Calculated properties

RbKHgO2 (I4mm) by DFT-PBEsol (remark: without LO-TO splitting) → highest zone-center phonon 618 cm-1